- YSc3Ge8 (yttrium scandium germanide) (#21): MACE-MPA-0 (machine-learned potential) (remark: doubtful: the cell and its end members may not have kept one structure) mixing energy relative to YGe2 and ScGe2 in the I41/amd structure 14.14 meV per atom